formula; space group; system; theory; result
wurtzite BeO; P63mc; +1.8% shear strain between [0001] and [1-100]; PBEsol; "strain energy per atom 0.959 meV atom⁻¹; shear stress 2.463 GPa"
chalcopyrite CuAlS₂; I-42d; +2% [001] uniaxial strain; mBEEF; "strain energy per atom 1.288 meV atom⁻¹; uniaxial stress (+ tensile, − compressive) 1.100 GPa"
BSiPN4; R3; +4.5% biaxial strain in the (10-10) plane, other dimensions held; PBEsol+D3; "strain energy per atom 68.26 meV atom⁻¹; avg. in-plane stress (+ = tension) 18.66 GPa"
rhombohedral ordered CdS₀.₂₅Se₀.₇₅; R3m; ε_biax = +2% in the (0001) plane, all other strains zero; r2SCAN+D3(BJ); "strain energy per atom 8.313 meV atom⁻¹; avg. in-plane stress (+ = tension) 2.327 GPa"
orthorhombic In₃Ga₂P₄As; Imm2; (001)-plane biaxial strain: -1.5%; SevenNet-0 (machine-learned potential); "strain energy per atom 3.141 meV atom⁻¹; avg. in-plane stress (+ = tension) -1.374 GPa"
rhombohedral ordered Ge₀.₂₅Si₀.₇₅; R3m; ε_biax = +1.6% in the (0001) plane, all other strains zero; r2SCAN; "strain energy per atom 7.390 meV atom⁻¹; avg. in-plane stress (+ = tension) 3.530 GPa"
zinc-blende GaAs; F-43m; +3.6% [111] uniaxial strain; PBEsol; "strain energy per atom 10.98 meV atom⁻¹; uniaxial stress (+ tensile, − compressive) 4.481 GPa"
orthorhombic Mg₄NiRh; Cmmm; (010)-plane biaxial strain: -2%; PET-OMat-S (machine-learned potential); "strain energy per atom 5.428 meV atom⁻¹; avg. in-plane stress (+ = tension) -2.695 GPa"